Calculated properties

When Al₃Sc₂Si₂ in C2/m, no. 12 is calculated with r2SCAN, the elastic stiffness constant C11 is 217 GPa, the elastic stiffness constant C12 is 53.5 GPa, the elastic stiffness constant C13 is 37.8 GPa, the elastic stiffness constant C22 is 196 GPa, the elastic stiffness constant C23 is 70.9 GPa and the elastic stiffness constant C33 is 188 GPa.
We ran r2SCAN+U on FeInNpO₆ in P4₂nm, no. 102 and found that its electron effective mass in the ab plane is 2.4 m0 and its electron effective mass along the c axis is 3.9 m0.
When Li8P2Se in Immm is calculated with HSE06, the calculated smallest direct gap is 2.18 eV and the calculated fundamental gap including spin–orbit effects is 2.18 eV.
We ran r2SCAN+rVV10 on BaPbS₄Si in P2₁/m, no. 11 and found that its effective electron mass in the a direction is 0.29 m0, its conduction-band effective mass normal to the (001) plane is 0.58 m0 and its b-axis electron effective mass is 0.92 m0.
When Li2CoCl4 in P2/m is calculated with r2SCAN+U, the bulk/shear modulus ratio is 1.59, the longitudinal sound velocity is 4.38 km s⁻¹, the speed of sound (transverse waves) is 2.56 km s⁻¹, the average elastic wave velocity vm is 2.84 km s⁻¹, the Debye temperature (ΘD) is 317 K and the minimum lattice thermal conductivity is 0.74 W m-1 K-1.
When LiAcUO5 in C2/c is calculated with r2SCAN, the hull distance is 27 meV atom⁻¹, the cohesive energy (E_coh) is 6.38 eV per atom, the D_calc is 7.62 g/cc and the ΔEf with SOC is -3.317 eV per atom.
We ran r2SCAN on Ba2Ag2Zn15 in R-3m and found that its resistivity–mean free path product along the worst axis is 20.0 ×10⁻¹⁶ Ω m².
We ran r2SCAN on Cu₂InY in Pmma, no. 51 and found that its resistivity–mean free path product along the worst axis is 23.3 ×10⁻¹⁶ Ω m².
When Al₉Mg₂Pt₃ in Cmcm, no. 63 is calculated with r2SCAN, the imaginary part of the dielectric constant due to interband transitions at 3 eV is 21 and the imaginary part of the dielectric constant due to interband transitions at 5 eV is 6.7.
We ran r2SCAN on HSTb in P6̄m2, no. 187 and found that its conduction-band density-of-states effective mass is 0.32 m0, its electron effective density of states (Nc) at 300 K is 4.5e+18 per cm³, its splitting between the lowest and second-lowest conduction bands is 2.16 eV, its mh is 0.27 m0, its mh* (DOS) is 0.34 m0 and its Nv at 300 K is 4.9e+18 per cm³.
When Br₈HgI₂ in C2/m, no. 12 is calculated with r2SCAN+rVV10, the Vzz(I) is -107 ×10²¹ V/m², the ηQ(I) is 0.09, the absolute value of eQV_zz/h at the iodine nucleus is 1777 MHz and the highest-frequency I NQR line is 532 MHz.
When oxovanadium(V) phosphate in P4/nmm, no. 129 is calculated with r2SCAN+rVV10, the calculated band gap Eg is 1.73 eV.